Simulation summary

At the rev-vdW-DF2 level, ordered W0.75Mo0.25SeTe (Cm) (uniaxially strained by +2% along [100]) (remark: doubtful) shows an electron effective mass of 0.55 electron masses.
At the r2SCAN+D3(BJ) level, C6HBr2N3O6 (C2) (remark: doubtful) shows an electron effective mass of 4.01 electron masses.
According to r2SCAN+D3(BJ), Se2S (P1) (biaxially strained by -3.6% in the (001) plane) has an electron effective mass of 0.34 electron masses.
At the r2SCAN+rVV10 level, PdPtSe2O6 (P-1) (-3% uniaxial strain along [001], other dimensions held) shows an electron effective mass of 1.41 electron masses.
At the hybrid DFT (HSE06) level, Al6As5Sb (Pm) (remark: doubtful) shows an electron effective mass of 0.30 electron masses.
At the MN15-L level, diyttrium triselenide (Y2Se3) (P-3m1) shows an electron effective mass of 0.41 electron masses.
According to TASK, Mg6SeS2Te3 (P31m) (+1% biaxial (0001) strain at constant perpendicular cell length) has an electron effective mass of 0.30 electron masses.
In the lab, Ar (Fm-3m) shows an electron mass of 0.5 m_e (solid, from Wannier series of Xe impurity, impurity exciton spectra). According to DFT-LDA, fcc argon (Fm-3m) has an electron effective mass of 0.50 electron masses.
At the DFT-LDA level, C12H16CdN2S8 (C2/m) (biaxially strained by -0.8% in the (010) plane) shows an electron effective mass of 1.55 electron masses.
At the DFT (PBEsol) level, WLa2O6 (Pmn2_1) shows an electron effective mass of 1.41 electron masses.
At the hybrid DFT (HSE06) level, KRb5Ag2Br4 (C2/m) (-2.25% uniaxial strain along [100], other dimensions held) shows an electron effective mass of 0.62 electron masses.
According to EV93, AgLi2F3 (P-3m1) (pressure: 1.5 GPa) has an electron effective mass of 1.18 electron masses.